{"formula": "bare W(110)", "case": "reaction [I]* + Hf(NMe2)4 → NMe2* + [I]Hf(NMe2)3 (Hf(NMe2)4 = tetrakis(dimethylamido)hafnium) at a full inhibitor layer of iodoethane (bound by EtI → C2H4* + I* + ½ H2; 2.7 per nm²), less one molecule per cell,, 1.48 nm² cell", "xc": "optB88-vdW//r2SCAN+rVV10", "remark": "not checked against measurements; the reference layer relaxed to a lower form", "final-state energy with products adsorbed, relative to reactants at infinite separation [eV]": -1.10, "reaction energy from the separated reactants to the separated products [eV]": -0.17}